DFT results

compound  system  method  remark  standard reduction potential vs SHE [V]
the aqueous half-reaction [CrO2F(OH)] + 2 H2O + 3 H⁺ + 3 e⁻ ⇌ [CrF(OH)2(H2O)3]  -  r2SCAN-D4/SMD//B3LYP-D4 with no outer waters  the same calculation in ωB97M-V/SMD missed its lab check; the method's mean absolute error on like measurements is 0.26 V  0.81
aqueous half-reaction [Sn(H2PO4)(OH)3(H2O)2] + 2 e⁻ ⇌ [Sn(HPO4)(OH)2]²⁻ + 3 H2O  ligand, in any protonation state: phosphate  r2SCAN-D4/SMD//B3LYP-D4 with 12 explicit outer waters  the method's mean absolute error on like measurements is 0.30 V  -0.13